crystal; space group; system; method; remark; result
FeNiSi4; R-3m; -; PBEsol; doubtful: it includes the strain energy of another functional's geometry; formation energy per atom -0.48 eV atom⁻¹
Hf2ZrS2Se4; -; two-dimensional (2D) nanosheet; LDA; -; theoretical VBM–CBM gap 0.69 eV
HfZrO4; Cmmm; -3% biaxial strain in the (001) plane; GW (G0W0@PBE); -; theoretical VBM–CBM gap 5.45 eV
WMoSi4; P2, No. 3; -1.6% equibiaxial strain in (001); PBEsol; -; mean atomic volume 13.0 Å³/atom
WV2MoO10; P-4, No. 81; -; PET-OMat-S+D3(BJ) (machine-learned potential); -; mean atomic volume 13.6 Å³/atom
PdCu7In4; P-3m1, No. 164; uniaxially strained by +1% along [11-20], zero transverse strain; PBEsol; -; "nearest-neighbor distance averaged over all atoms 2.617 angstrom; shortest Cu–neighbor distance in the first coordination shell 2.588 angstrom; longest Cu–neighbour distance in the first coordination sphere 3.261 angstrom"
Bi3SbSe6; R3m, No. 160; -; GFN1-xTB (tight binding); -; mean atomic volume 25.6 Å³/atom
Ta3W2Ru5; P2/m, No. 10; -; PBEsol; -; theoretical VBM–CBM gap 0.00 eV